First-principles data

Formula; Symmetry; System; Method; Remark; Result; measured
SnGe4C; P3m1; neutral C vacancy defect, 24-atom supercell, elemental reference states; DFT-LDA; -; defect formation enthalpy ΔHf -2.55 eV; -
Pt2Si; P31m; neutral Si-on-Pt antisite (4-fold site), 27 atoms per supercell; DFT (PBEsol); -; "average nearest-neighbor outward relaxation at the defect site 0.285 Å; greatest distance moved by any host atom 0.869 Å"; -
CdMgSe2(11-20) surface; R3m; 4.3 Å thin film; DFT (r2SCAN); -; E_surf 0.39 J/m2; -
MgZn2O3; Pmm2; neutral O vacancy (site 2 of 4), 24-atom cell; DFT (r2SCAN); -; "average nearest-neighbor outward relaxation at the defect site -0.137 Å; greatest distance moved by any host atom 0.275 Å"; -
MoWTe4; P2_1/m; -; optB88-vdW; doubtful: it includes the strain energy of another functional's geometry; heat of formation -0.06 eV atom⁻¹; -
Hf3ZrO8(100) surface; Cmmm; 10.3 Å thin film; HSE06@PBE; -; calculated lowest direct bandgap 4.667 eV; -
stishovite (SiO2); P4_2/mnm; (001) slab, 8.1 Å thin film; MACE-MPA-0+D3(BJ) (machine-learned potential); -; E_surf 2.96 J/m2; SiO2 (amorphous): mean surface energy 0.27 J/m² (surface enthalpy)
GaAlSbBi; R3m; Se incorporated on the Sb sublattice, 1 out of 7; DFT (PBE); doubtful; energy of substitution -0.51 eV; -
Zn3Mg3S2Se4; P-4m2; -; DFT (PBEsol); -; "calculated widest gap in the density of states around EF 1.878 eV; calculated highest occupied to lowest unoccupied eigenvalue gap 1.878 eV"; -
FeNi(11-20) surface; R-3m; 7.4 Å thin film; DFT (PBEsol); -; magnetization M 1.71 μB/atom; -
Ga2NAs; R3m; Si incorporated on the As sublattice, 1 out of 7; DFT (PBEsol); -; N(E) within ~0.4 eV of EF 0.164 states/eV per atom; -
BiSbSeTe2; R3m; two-dimensional crystal, number of layers: 1; r2SCAN+D3(BJ); doubtful: it includes the strain energy of another functional's geometry; heat of formation -0.20 eV atom⁻¹; -
NbTaLi2O6; R3; neutral Li vacancy defect (site 2 of 2), 40-atom supercell, elemental reference states; SevenNet-l3i5 (machine-learned potential); -; defect formation enthalpy ΔHf 4.65 eV; -
nisbite (NiSb2); -; neutral Sb self-interstitial, 24-site supercell, μ_Ni at the Ni-rich limit; MS2; doubtful: it includes the strain energy of another functional's geometry; defect formation enthalpy ΔHf 1.90 eV; -
Ga2AlPAs2; Cm; (010) surface, 5.9 Å film; HSE06@PBE; -; IP 5.69 eV; -
TiHfSe4; P-3m1; Zr incorporated on the Ti sublattice, 1 out of 4; PBE+D3(BJ); -; N(E) within ~0.4 eV of EF 0.210 states/eV per atom; -